La/K co-doped perovskite BaZrO3 (1 La_Ba + 1 K_Ba per 8 f.u.), lowest arrangement found, stress-free, space group P-4m2, pseudocubic axes a ≤ b ≤ c
functional: PBEsol on r2SCAN+rVV10 geometries
remark: not checked against measurements
a-axis Born effective charge averaged over the La atoms: 4.10 e
⟨Z*bb⟩ of La: 4.10 e
average Born effective charge of La along the c axis: 4.24 e
a-axis Born effective charge averaged over the Zr atoms: 6.08 e
⟨Z*bb⟩ of Zr: 6.08 e
average Born effective charge of Zr along the c axis: 5.98 e